1. YCaSeS (space group P4/mmm), 1 + 1 superlattice: r²SCAN+SOC (remark: doubtful: it includes the strain energy of another functional's geometry) energy of formation -2.25 eV/atom
2. Mn2AlIn (space group P4/mmm): DFT (PBEsol) energy of formation 0.05 eV/atom
3. MgAgCaSr (space group P-1), 2 + 2 superlattice: hybrid DFT (HSE06) energy of formation -0.14 eV/atom
4. Ca6SeTeS4 (space group C2): hybrid DFT (HSE06) energy of formation -2.17 eV/atom
5. WTaHf2Si2 (space group P21/m), 4 + 4 superlattice: DFT (PBEsol) energy of formation -0.72 eV/atom
6. ZnHgS2 (space group Cm): DFT (PBEsol) energy of formation -0.48 eV/atom
7. MoCa2SeO8 (space group P2/c), 2 + 2 superlattice: DFT (r2SCAN) energy of formation -2.32 eV/atom
8. WCrB8 (space group Pmn21), 2 + 2 superlattice: PET-OMat-S (machine-learned potential) energy of formation -0.17 eV/atom